Computed values

compound	symmetry	system	method	remark	result	experiment
W3SSe5	-	2D form	DFT (PBEsol)	doubtful	ionization potential 5.1 eV	-
CsSc3Au2Te6	C2/m	ε_[010] = +0.75%, uniaxial	DFT-LDA	-	calculated band-gap energy 0.0 eV	-
PdAuSn8	C222	+1.5% isotropic strain within the (100) plane	DFT (PBE)	doubtful	DOS within ~0.2 eV of EF 0.455 states/eV per atom; elastic strain energy 2.157 meV/atom	-
Hf2Ni3Si4	Cmce	biaxially strained by +3% in the (001) plane, cell otherwise fixed	DFT (PBEsol)	-	DOS within ~0.4 eV of EF 0.424 states/eV per atom; elastic strain energy 29.62 meV/atom; average in-plane normal stress (+ tensile, − compressive) 11.20 GPa	-
ordered Li2ZnSi0.5Ge0.5O4	Pm	-	DFT (r2SCAN)	doubtful	harmonic mean of the directional hole effective masses 2.864 mₑ	-
Li2TiMoO6	R3	-3% isotropic strain within the (11-20) plane	DFT (PBE)	-	cell parameter along the c axis 13.35 Å; crystal density 4.231 g/cm^3; nearest-neighbor distance averaged over all atoms 1.852 Å; smallest first-neighbour distance of molybdenum 1.793 Å; distance from Mo to its farthest first-shell neighbor 1.832 Å; out-of-plane strain ε⊥ for the (11-20) orientation 2.060 %	-
InB3N4	Imm2	-	optB88-vdW	-	V/N 11 Å³ per atom	-
ordered PbSe0.875Te0.125	C2/m	+1% isotropic strain within the (100) plane	DFT (PBEsol)	-	elastic strain energy 1.197 meV/atom; average in-plane normal stress (+ tensile, − compressive) 0.685 GPa	-
Mg2HgIn2Ga	Pm	-	MACE-MPA-0 (machine-learned potential)	-	bulk elastic modulus 38 GPa	-
cubic CaZrO3	Pm-3m	under 3 GPa pressure	DFT-LDA	doubtful	harmonic mean of the directional hole effective masses 1.202 mₑ	-
Be12Co	I4/mmm	-1% isotropic strain within the (001) plane	DFT (r2SCAN)	-	DOS within ~0.4 eV of EF 0.156 states/eV per atom	-
Co4Al3Si	R3	+1.6% biaxial strain in the (0001) plane, other dimensions held	DFT (PBEsol)	-	net spin moment 0.1 Bohr magnetons per atom	-
HgHfNSb	P3m1	-	PET-MAD-S 1.6 (machine-learned potential)	-	elastic modulus C11 63.64 GPa; elastic modulus C12 32.38 GPa; elastic modulus C13 47.45 GPa; elastic modulus C33 96.16 GPa; elastic modulus C44 -2.59 GPa	-
ordered Cd0.5Zn0.5SnO2	Pmm2	under 3 GPa pressure	r²SCAN+D3(BJ)	-	unit cell dimension a 5.394 Å; lattice constant b 5.460 Å; cell parameter along the c axis 4.168 Å; crystal density 6.482 g/cm^3; nearest-neighbor distance averaged over all atoms 2.067 Å; smallest first-neighbour distance of tin 2.162 Å	-
rutile RhO2	-	ε_[110] = +0.75%, uniaxial	DFT (PBEsol)	-	unit cell dimension a 4.481 Å; cell parameter along the c axis 3.072 Å; crystal density 7.263 g/cm^3; nearest-neighbor distance averaged over all atoms 1.944 Å; smallest first-neighbour distance of oxygen 1.937 Å; distance from O to its farthest first-shell neighbor 1.968 Å	unstrained RhO2 (rutile, P42/mnm): a = 4.489, c = 3.09 Å; unstrained RhO2 (tetragonal, P42/mnm): density = 7.2 g/cm³ (298 K)
KFe2As2	I4/mmm	-	MACE-MPA-0 (machine-learned potential)	-	V/N 20 Å³ per atom	-